With PET-OMAD-S (machine-learned potential), we obtain for NaAg3ZrSe4 (P-43m) (-1% biaxial strain in the (111) plane) an energy difference ΔE with respect to the unstrained lattice of 0.411 meV atom⁻¹ and a mean in-plane stress σ$_{∥}$ (positive = tensile) of -0.267 GPa.

Calculations on TiPt2Ga (P63/mmc) with HSE yield a V/N of 15.9 A^3/atom.

With r²SCAN, we obtain for Ag$_{2}$FeVS$_{4}$ (No. 38) (remark: not the ground state) a calculated bandgap of 0.00 eV.

Calculations on MoIr2Ga (P4/mmm) with GGA-PBEsol yield a V/N of 14.1 A^3/atom.

Calculations on Ba$_{2}$AuCu (No. 123) with HSE (remark: doubtful) yield an average electron speed at the Fermi level of 4.906 10⁵ m/s.

With LDA, we obtain for α-osmium tetraphosphide a lowest zone-centre optic mode frequency (negative when imaginary) of 145.6 cm^-1.

Calculations on TiCuGe (No. 189) with PET-MAD-S 1.6 (machine-learned potential) yield a shear modulus (VRH average) of 52.44 GPa, a Young's modulus (Voigt–Reuss–Hill average) of 139.0 GPa, a C$_{11}$ of 188.8 GPa, a C$_{12}$ of 85.63 GPa, a C$_{13}$ of 120.6 GPa and a C$_{33}$ of 161.1 GPa.

Calculations on Ti$_{2}$V$_{4}$CN$_{5}$ (No. 156) with GGA-PBEsol yield a net magnetization of 0.13 Bohr magnetons per atom.

Calculations on MnCo$_{2}$Pd (No. 99) (at 3 gigapascals) with r²SCAN yield a V/N of 12.6 A^3/atom.

Calculations on PSeCl (P3m1) with r2SCAN+D3(BJ) yield an electron band mass of 0.34 mₑ.

Calculations on Sc$_{4}$Nb$_{3}$Se (No. 65) with r2SCAN+SOC yield an enthalpy of formation of 0.16 eV atom⁻¹.

With HSE, we obtain for SrNiF6 (R-3m) an enthalpy of formation of -2.58 eV atom⁻¹.